{"compound": "HfVS4", "space_group": "C2/m", "method": "LDA", "density of states within about 0.2 eV of the Fermi level [states/eV per atom]": 0.587, "spin polarisation near the Fermi level [%]": 75.22, "largest spin moment on one atom [μB]": 0.872}
{"compound": "FeIrPt6", "space_group": "I4/mmm, #139", "method": "r²SCAN", "density of states within about 0.2 eV of the Fermi level [states/eV per atom]": 0.721, "spin polarisation near the Fermi level [%]": 10.21, "largest spin moment on one atom [μB]": 3.510}
{"compound": "EuAg2Si2", "space_group": "I4/mmm, #139", "system": "-1.6% biaxial strain in the (110) plane", "method": "PBEsol", "density of states within about 0.2 eV of the Fermi level [states/eV per atom]": 1.329, "spin polarisation near the Fermi level [%]": 79.53, "largest spin moment on one atom [μB]": 6.452, "energy relative to the unstrained cell [meV/atom]": 5.147, "mean in-plane stress, positive in tension [GPa]": -2.825}
{"compound": "TiSb3P", "space_group": "Pm", "system": "+3% uniaxial strain along [010], other dimensions held", "method": "r²SCAN", "density of states within about 0.2 eV of the Fermi level [states/eV per atom]": 0.632, "uniaxial stress, positive in tension [GPa]": 2.212}
{"compound": "γ-MoC", "system": "+2% uniaxial strain along [1-100]", "method": "PBEsol", "density of states within about 0.2 eV of the Fermi level [states/eV per atom]": 0.216, "mean Fermi velocity [10⁵ m/s]": 5.640, "energy relative to the unstrained cell [meV/atom]": 7.357, "uniaxial stress, positive in tension [GPa]": 11.28}
{"compound": "Cs2KVF6", "space_group": "Fm-3m, #225", "method": "PBEsol", "density of states within about 0.2 eV of the Fermi level [states/eV per atom]": 0.824, "spin polarisation near the Fermi level [%]": 100}
{"compound": "Hf4AuGeC2", "space_group": "P-6m2, #187", "system": "+3% biaxial strain in the (0001) plane", "method": "r2SCAN+SOC", "density of states within about 0.2 eV of the Fermi level [states/eV per atom]": 0.429, "energy relative to the unstrained cell [meV/atom]": 26.17, "mean in-plane stress, positive in tension [GPa]": 8.215}
{"compound": "SrCa3Rh2Ag2N2", "space_group": "Fmmm", "method": "PBEsol", "density of states within about 0.2 eV of the Fermi level [states/eV per atom]": 0.397, "shear modulus (Hill average) [GPa]": 41.04, "Young's modulus (Hill average) [GPa]": 105.0, "Poisson's ratio (Hill average)": 0.279, "longitudinal speed of sound in a polycrystal [km/s]": 4.876, "transverse speed of sound in a polycrystal [km/s]": 2.698}
{"compound": "YPd5Al4", "space_group": "P4/mmm, #123", "system": "-1.5% uniaxial strain along [100]", "method": "vdW-DF2", "density of states within about 0.2 eV of the Fermi level [states/eV per atom]": 0.400}
{"compound": "MgRhCuZn", "space_group": "Pmmm, #47", "method": "LDA", "density of states within about 0.2 eV of the Fermi level [states/eV per atom]": 0.275, "mean Fermi velocity [10⁵ m/s]": 6.547}
{"compound": "RhNiAgIn3", "space_group": "Amm2", "method": "r²SCAN", "density of states within about 0.2 eV of the Fermi level [states/eV per atom]": 0.409}
{"compound": "NbW2CN2", "space_group": "Amm2, #38", "system": "-1% uniaxial strain along [100]", "method": "PBEsol", "density of states within about 0.2 eV of the Fermi level [states/eV per atom]": 0.311, "energy relative to the unstrained cell [meV/atom]": 2.665, "uniaxial stress, positive in tension [GPa]": -8.121}
{"compound": "Ir3Ag2Cu2", "space_group": "I4mm, #107", "method": "LDA", "density of states within about 0.2 eV of the Fermi level [states/eV per atom]": 0.736}
{"compound": "As2Te5", "space_group": "C2/m, #12", "system": "+2% biaxial strain in the (100) plane, other dimensions held", "method": "vdW-DF2", "density of states within about 0.2 eV of the Fermi level [states/eV per atom]": 0.142}
{"compound": "Y3NiAl3Ge2", "space_group": "P-62m", "method": "r2SCAN-L", "density of states within about 0.2 eV of the Fermi level [states/eV per atom]": 0.499}
{"compound": "Re2GaC", "space_group": "P63/mmc, #194", "method": "PBEsol", "density of states within about 0.2 eV of the Fermi level [states/eV per atom]": 0.802}
{"compound": "PdSn4", "space_group": "Ccce, #68", "system": "+1% biaxial strain in the (001) plane", "method": "r²SCAN", "remark": "doubtful", "density of states within about 0.2 eV of the Fermi level [states/eV per atom]": 0.370, "energy relative to the unstrained cell [meV/atom]": 1.196}
{"compound": "V2Pd3Pt3", "space_group": "Pmmm, #47", "method": "r²SCAN", "density of states within about 0.2 eV of the Fermi level [states/eV per atom]": 0.744, "spin polarisation near the Fermi level [%]": 47.17, "largest spin moment on one atom [μB]": 1.335}
{"compound": "YAuAg", "space_group": "I4mm", "method": "HISS", "density of states within about 0.2 eV of the Fermi level [states/eV per atom]": 0.287, "mean Fermi velocity [10⁵ m/s]": 7.656}
{"compound": "Co2CuSi2", "space_group": "R3m, #160", "method": "PBEsol", "remark": "doubtful: the average over energy may be far from the value at the Fermi level itself, and can even change the other way", "density of states within about 0.2 eV of the Fermi level [states/eV per atom]": 0.550}
{"compound": "Rb2TaBr6", "space_group": "Fm-3m, #225", "system": "on the lattice of Cs2TaBr6", "method": "r²SCAN", "density of states within about 0.2 eV of the Fermi level [states/eV per atom]": 1.142, "shear modulus (Hill average) [GPa]": 4.97, "Young's modulus (Hill average) [GPa]": 12.37, "elastic constant C11 [GPa]": 12.84, "elastic constant C12 [GPa]": 5.72, "elastic constant C44 [GPa]": 6.21}
{"compound": "Nb5VCoAg", "space_group": "Pmm2, #25", "method": "r²SCAN", "density of states within about 0.2 eV of the Fermi level [states/eV per atom]": 1.017}
{"compound": "MnFe2PdNi2", "space_group": "P4mm", "method": "PBEsol", "density of states within about 0.2 eV of the Fermi level [states/eV per atom]": 0.799, "spin polarisation near the Fermi level [%]": -42.59, "shear modulus (Hill average) [GPa]": 82.80, "Young's modulus (Hill average) [GPa]": 215.0, "elastic constant C11 [GPa]": 301.5, "elastic constant C12 [GPa]": 52.54}
{"compound": "WSnS2Se2", "space_group": "R3m, #160", "method": "rev-vdW-DF2", "density of states within about 0.2 eV of the Fermi level [states/eV per atom]": 0.305}